| crystal | space group | functional | remark | result |
|---|---|---|---|---|
| rhombohedral Al4GaPSb4 | #160 | HSE | doubtful: it includes the strain energy of another functional's geometry | formation energy -0.31 eV per atom |
| Zr2MoGe6 | C222 | r2SCAN+SOC | - | volume 17.0 Å³ per atom |